First-principles data

1. BaCd₂Pb₂ (space group I4/mmm): r2SCAN, for the best-conducting or the mean polarisation energy of the lowest plasmon for the best-conducting or the mean polarisation 9.59 eV
2. RbInS₂ (space group I4̄2d): HSE theoretical least direct gap 2.87 eV
3. BiCuSeCl₂ (space group Cmcm): r2SCAN+D4 magnetic moment 0.00 μB/atom
4. ZrHCl (space group R3̄m): r2SCAN+rVV10 least plasma energy over polarisations 1.01 eV, share of sunlight that a flat surface absorbs 56 %, plasmonic quality −ε1/ε2 at 633 nm 0.00, reflectance at 633 nm 32 %
5. Li₁₁Cd₇Sn₂As₈ (space group P4̄m2): r2SCAN+rVV10 volume 20.3 Å³/atom
6. BaGa4B5 (space group P4/mmm): r²SCAN volume 14.2 Å³/atom
7. MAX-phase Ti₂GaN: r2SCAN+rVV10, for the best-conducting or the mean polarisation (remark: above a zero of ε1 at 0.64 eV that is too damped to count) energy of the lowest plasmon for the best-conducting or the mean polarisation 15.92 eV
8. AsOBr (space group C2): an optimally tuned hybrid (PBE-based, with a spin-orbit correction) theoretical excess of the least direct gap over the band gap, by the optimally tuned hybrid 0.00 eV
9. ThRu₃Si₂ (space group P6/mmm): GGA-PBE density 9.87 g/cm³, energy above competing phases 46 meV/atom, cohesive energy 6.68 eV/atom, states at Fermi level 0.68 per eV per atom
10. KBH₄ (space group R3m): r²SCAN electronic permittivity 2.07, lowest optical vibration at Γ 47 cm⁻¹, highest vibration at Γ, with the longitudinal shift 2415 cm⁻¹
11. LiCoNbSe₄ (space group R3m): GGA-PBEsol logarithmic mean energy of the phonons that couple 12.0 meV, London penetration depth without defects 127 nm, coherence length without defects 23 nm, spread of the superconducting gap over the Fermi surface 104 %, product of λ and the phonons' mean square energy 263 meV²
12. FeSbO₄ (space group Cmmm): r2SCAN, averaged at 300 K mean hole mass 2.092 mₑ
13. ZnAl2Se4 (space group Fd-3m): r²SCAN electronic permittivity 7.05, lowest optical vibration at Γ 92 cm⁻¹, highest vibration at Γ, with the longitudinal shift 386 cm⁻¹, polar coupling factor 1/ε∞ − 1/ε0 0.0582
14. RbNaO (space group P4/nmm): the Bethe-Salpeter equation (on r2SCAN's bands) binding energy of the lowest singlet exciton by the Bethe-Salpeter equation 0.513 eV, height of the first bright exciton above the lowest singlet 0.000 meV, total oscillator strength of the first bright exciton 1.82 per nm³, best-polarised oscillator strength of the first bright exciton 2.7 per nm³
15. K₂AgP (space group Cmcm): DD-r2SCANH with spin-orbit coupling excess of the least direct gap over the band gap by DD-r2SCANH 0.10 eV
16. AuTi₅N₄ (space group R3̄m): r²SCAN theoretical band gap 0.00 eV